First-principles data

| compound | space group | case | functional | calculated band gap [eV] | lab value |
|---|---|---|---|---|---|
| BaBr₃ | No. 2 | - | evGW0@PBEsol | 4.22 | - |
| Nb₂VZrN₄ | No. 25 | constrained to the ZrTaNb₂N₄ lattice | vdW-DF3-opt1 | 0.00 | - |
| BiSF | No. 186 | - | HSE06 hybrid DFT | 2.35 | - |
| gallium nitride | No. 136 | - | evGW@r²SCAN | 3.48 | GaN (P63mc): band gap 3.4 eV (bulk) |
| CdMg₃Au₂Pd₆ | No. 107 | constrained to the Pd₆Au₂Zn₃Cd lattice | r²SCAN+rVV10 | 0.00 | - |
| ScPtPdIn | F-43m | -2.4% biaxial strain in the (111) plane | HSE06 hybrid DFT | 0.00 | - |
| GaSb₃SeTe₅ | No. 6 | - | rVV10 | 0.00 | - |
| α-silver gallium oxide | No. 166 | [11-20] axis strained uniaxially by +2% | HSE06 hybrid DFT | 1.97 | unstrained AgGaO2 (α, R-3m): band gap 2.4 eV |
| ZnMoN2 | P63/mmc | +1.5% biaxial strain in the (10-10) plane | PBEsol+DMFT | 0.67 | - |
| PbPdBr₆ | No. 166 | - | GW (G0W0@r²SCAN) | 1.59 | - |
| Os₂YP₂ | No. 139 | - | HSE06 hybrid DFT | 0.00 | - |
| LaBaSi₂Ge₂ | No. 164 | constrained to the BaLaAl₂Ge₂ lattice | r2SCAN meta-GGA | 0.00 | - |
| AcK₂SbSe₄ | No. 10 | constrained to the K₂AcSbTe₄ lattice | HSE06 hybrid DFT | 1.51 | - |
| MnCoNi10 | C2/m | - | PBEsol+DMFT | 0.00 | - |
| Bi₂CeLi₃ | No. 164 | - | HISS | 0.39 | - |
| Cd₄ZnSSe₄ | No. 44 | strained +4.5% in shear between [100] and [010] | vdW-DF3-opt1 | 0.40 | - |